PET-OMat-S (machine-learned potential) predicts that L12 LaTl3 (Pm-3m, #221) has a K0 of 43 GPa.
optB88-vdW gives aluminium oxyiodide (Pmmn, #59) a K0 of 47 GPa.
DFT (LDA) gives MgCdHgSe3 (P3m1) a K0 of 56 GPa.
DFT (r2SCAN) gives CsCl-type CdLa (Pm-3m, #221) a K0 of 46 GPa.